4H-SiC (space group P63mc), interstitial Au, 4H polytype, charge +2, spin 1/2, about Cs symmetry, nucleus: Si with 4 C at 1.84 to 1.90 Å, 1 Au at 2.31 Å and 5 Si at 2.40 to 2.49 Å, part of the defect, 3.72 Å from the atom with the most spin
functional: DD-PBE0 on HSE06 geometries
remark: the isotropic part lacks core polarization
isotropic ²⁹Si hyperfine coupling a: -14.6 MHz
axial ²⁹Si hyperfine coupling b (A∥ = a + 2b): -1.53 MHz